Simulation summary

Within r2SCAN meta-GGA, cubic Mg<sub>4</sub>Zn<sub>4</sub>TeS<sub>7</sub> (F-43m) is found to have an ε<sub>elec</sub> from r2SCAN of 4.82.